Calculated properties

Crystal  Symmetry  Theory  Result
GdCo$_{5}$  No. 191  r2SCAN  ρλ along the worst axis 12.1 ×10⁻¹⁶ Ω m²; transport spin polarization 37 %
TiV$_{2}$Ru$_{3}$  No. 123  r2SCAN  ρλ along the worst axis 19.9 ×10⁻¹⁶ Ω m²; transport spin polarization -20 %
Ba4PdN  C2/m  r2SCAN+rVV10  ρλ along the worst axis 325 ×10⁻¹⁶ Ω m²
BaZn  No. 194  r2SCAN+rVV10  ρλ along the worst axis 41.7 ×10⁻¹⁶ Ω m²; transport spin polarization 14 %